Computed values

r2SCAN+U and HSE06 gives triclinic zinc chromium vanadium oxide (ZnCr$_{2}$VO$_{6}$) (P1, No. 1) (remark: signs depend on the cell's orientation) a piezo coefficient d31 of -1.8 pC/N, a piezo coefficient d32 of -2.9 pC/N, a piezo coefficient d33 of 1.3 pC/N, a piezo coefficient d34 of 2.2 pC/N, a piezo coefficient d35 of -4.4 pC/N and a piezo coefficient d36 of -1.8 pC/N.
r2SCAN+rVV10 and r2SCAN gives orthorhombic Sr$_{2}$MgAsP (Cmc2$_{1}$, No. 36) (remark: signs depend on the cell's orientation) a piezo coefficient d15 of 0.3 pC/N, a piezo coefficient d24 of -13.2 pC/N, a piezo coefficient d31 of 1.5 pC/N, a piezo coefficient d32 of -8.2 pC/N and a piezo coefficient d33 of 7.4 pC/N.
r2SCAN+rVV10 and r2SCAN gives orthorhombic KB$_{5}$O$_{6}$(OH)$_{4}$·2H$_{2}$O (Aea2, No. 41) (remark: signs depend on the cell's orientation) a piezo coefficient d15 of -1.4 pC/N, a piezo coefficient d24 of -7.6 pC/N, a piezo coefficient d31 of -0.5 pC/N, a piezo coefficient d32 of -5.1 pC/N and a piezo coefficient d33 of 6.1 pC/N.
r²SCAN gives tetragonal Ti-Ni-Bi compound Ti$_{3}$Ni$_{4}$Bi$_{4}$ (I$\bar{4}$2m, No. 121) (remark: signs depend on the cell's orientation) a piezo coefficient d14 of -10.3 pC/N and a piezo coefficient d36 of -9.8 pC/N.
r2SCAN+U and HSE06 predicts that C-type FeP$_{3}$O$_{9}$ (remark: signs depend on the cell's orientation) has a piezo coefficient d31 of -0.2 pC/N, a piezo coefficient d32 of 0.4 pC/N, a piezo coefficient d33 of -0.3 pC/N and a piezo coefficient d35 of -0.4 pC/N.
r²SCAN gives cubic terbium platinum antimonide (TbPtSb) (F$\bar{4}$3m, No. 216) (remark: signs depend on the cell's orientation) a piezo coefficient d14 of 6.3 pC/N.
r²SCAN gives monoclinic tantalum oxide (Ta$_{2}$O$_{5}$) (Cm, No. 8) (remark: signs depend on the cell's orientation) a piezo coefficient d31 of -2.3 pC/N, a piezo coefficient d32 of 6.4 pC/N, a piezo coefficient d33 of -5.4 pC/N and a piezo coefficient d35 of -0.8 pC/N.
r²SCAN gives Rb2TiF6 (P63mc) (remark: signs depend on the cell's orientation) a piezo coefficient d15 of -1.3 pC/N, a piezo coefficient d31 of 0.9 pC/N and a piezo coefficient d33 of 2.2 pC/N.
r2SCAN+U and HSE06 gives tetragonal magnesium indium chromium oxide (MgInCrO$_{4}$) (P4$_{1}$22, No. 91) (remark: signs depend on the cell's orientation) a piezo coefficient d14 of -0.3 pC/N.
r2SCAN+U and HSE06 predicts that rhombohedral yttrium bismuth nickel oxide (YBiNi$_{2}$O$_{6}$) (R3, No. 146) (remark: signs depend on the cell's orientation) has a piezo coefficient d11 of -2.7 pC/N, a piezo coefficient d14 of -0.6 pC/N, a piezo coefficient d15 of 1.1 pC/N, a piezo coefficient d22 of 1.7 pC/N, a piezo coefficient d31 of 1.2 pC/N and a piezo coefficient d33 of -8.9 pC/N.
r2SCAN+U and HSE06 predicts that orthorhombic lanthanum cobalt oxide (La$_{3}$CoO$_{6}$) (Cmc2$_{1}$, No. 36) (remark: signs depend on the cell's orientation) has a piezo coefficient d15 of 2.7 pC/N, a piezo coefficient d24 of -2.8 pC/N, a piezo coefficient d31 of -0.8 pC/N, a piezo coefficient d32 of -2.3 pC/N and a piezo coefficient d33 of -0.3 pC/N.
r2SCAN+rVV10 and r2SCAN gives TlNb2PS10 (Pc) (remark: signs depend on the cell's orientation) a piezo coefficient d11 of 8.9 pC/N, a piezo coefficient d12 of -4.1 pC/N, a piezo coefficient d13 of 0.0 pC/N, a piezo coefficient d15 of 0.8 pC/N, a piezo coefficient d24 of 3.5 pC/N and a piezo coefficient d26 of -14.2 pC/N.
r2SCAN+U and HSE06 predicts that trigonal nickel indium gallium fluoride (NiInGaF$_{6}$) (P312, No. 149) (remark: signs depend on the cell's orientation) has a piezo coefficient d14 of -3.1 pC/N and a piezo coefficient d22 of 0.2 pC/N.
r²SCAN predicts that BaPdTeO6 (P312) (remark: signs depend on the cell's orientation) has a piezo coefficient d14 of -5.0 pC/N and a piezo coefficient d22 of -4.2 pC/N.
r2SCAN+rVV10 and r2SCAN predicts that orthorhombic magnesium cadmium telluride (MgCdTe$_{2}$) (Amm2, No. 38) (remark: signs depend on the cell's orientation) has a piezo coefficient d15 of 3.6 pC/N, a piezo coefficient d24 of -4.4 pC/N, a piezo coefficient d31 of 1.0 pC/N, a piezo coefficient d32 of -1.3 pC/N and a piezo coefficient d33 of 0.1 pC/N.
r²SCAN gives hexagonal WSi2 (P6222) (remark: signs depend on the cell's orientation) a piezo coefficient d14 of -4.9 pC/N.